Calculated properties

When InRh2 (Pnma, No. 62) is calculated with HSE06, the theoretical VBM–CBM gap is 0.0 eV. We ran HSE06 on Ag2HgSe2SnTe2 (C2, No. 5) and found that its theoretical VBM–CBM gap is 0.5 eV. We ran G0W0 with spin-orbit coupling on As2Se2Te (C2/m, No. 12) and found that its theoretical VBM–CBM gap is 1.0 eV. When As2Se2Te (amorphous) is measured, the optical gap is 1.01 eV (optical absorption edge). When Co2O4Sr (P21/m, No. 11) is calculated with HSE06, the theoretical VBM–CBM gap is 2.7 eV. When CHf4N (Imma, No. 74) is calculated with r2SCAN, the theoretical VBM–CBM gap is 0.0 eV. We ran HSE06 on Ag26F27Hg (Fm-3m, No. 225) and found that its theoretical VBM–CBM gap is 0.0 eV. We ran r2SCAN on GdHO (F-43m, No. 216) and found that its theoretical VBM–CBM gap is 3.5 eV. We ran HSE06 on In7Se16Te4Tl (I-4, No. 82) and found that its theoretical VBM–CBM gap is 1.8 eV. We ran r2SCAN on CuGeInSe4 (I-4, No. 82) and found that its theoretical VBM–CBM gap is 0.9 eV. As measured, CuGeInSe4 (tetragonal) has a band gap of 1.26 eV. When DyMgRbSe3 (Cmcm, No. 63) is calculated with HSE06 (remark: 4f levels left out), the theoretical VBM–CBM gap is 3.3 eV. We ran HSE06 on C2TeTh2 (C2/m, No. 12) and found that its theoretical VBM–CBM gap is 0.0 eV. When Na4Sn3S8 (C2/c) is calculated with HSE06, the theoretical VBM–CBM gap is 2.8 eV.